{"formula": "(001)-oriented Na2CdSnS4 surface", "sg": "I-42m", "case": "d_slab = 9.9 Å", "xc": "HSE06@PBE", "CBM depth below vacuum [eV]": 5.51}
{"formula": "ScInN2", "sg": "P3m1", "case": "(11-20) surface, 8.9 Å film", "xc": "DFT-PBE", "CBM depth below vacuum [eV]": 3.37}
{"formula": "Hf2ZrS6", "sg": "C2/m", "case": "sheet, 2 layers", "xc": "HSE06@PBE", "CBM depth below vacuum [eV]": 4.87}
{"formula": "(11-20)-oriented In2GaAs3 surface", "sg": "P3m1", "case": "d_slab = 4.2 Å", "xc": "DFT-PBEsol", "CBM depth below vacuum [eV]": 3.66}
{"formula": "(010)-oriented LiCoF4 surface", "sg": "P2_1/c", "case": "d_slab = 4.8 Å", "xc": "DFT-PBE", "remark": "not the ground state", "CBM depth below vacuum [eV]": 7.50}
{"formula": "(11-20)-oriented HgZnTe2 surface", "sg": "R3m", "case": "d_slab = 6.7 Å", "xc": "DFT-PBEsol", "CBM depth below vacuum [eV]": 3.96}
{"formula": "(110)-oriented zinc-blende SnGe surface", "case": "10.8 Å layer with hydrogen surface passivation", "xc": "PBE+D3", "CBM depth below vacuum [eV]": 3.91}
{"formula": "(100)-oriented Si2GeSn surface", "sg": "Pmma", "case": "8.0 Å layer with hydrogen surface passivation", "xc": "DFT-PBE", "CBM depth below vacuum [eV]": 3.83}